Calculated properties

1. Zr2V3N5 (R-3m): DFT-PBE (remark: doubtful) largest single-site spin moment (m_max) 0.532 μ_B
2. chromium mononitride (I4/mmm), -2.4% uniaxial strain along [110]: DFT-PBEsol (remark: doubtful: differences from other cells or methods may come from unequal k-meshes, smearings or other settings) largest single-site spin moment (m_max) 1.947 μ_B; vs measured: unstrained CrN (orthorhombic, Pnma): ordered moment 2.4 μB (for Cr)
3. CrZn3Fe8O16 (C222): DFT (r2SCAN) largest single-site spin moment (m_max) 4.130 μ_B
4. KRbMn2F6 (Fm-3m), +2.25% biaxial strain in the (001) plane, other dimensions held: DFT-PBEsol largest single-site spin moment (m_max) 4.865 μ_B
5. RuNbO4 (Cmmm), at 5 GPa: BLYP (remark: doubtful) largest single-site spin moment (m_max) 0.264 μ_B
6. NdNiPdAl3 (P6_3/mmc): DFT-PBEsol largest single-site spin moment (m_max) 2.991 μ_B
7. LiMnSi2O6 (C2/c): DFT (r2SCAN) largest single-site spin moment (m_max) 3.760 μ_B
8. Gd2Co3OsGe4 (P-4m2): PBE+U largest single-site spin moment (m_max) 6.910 μ_B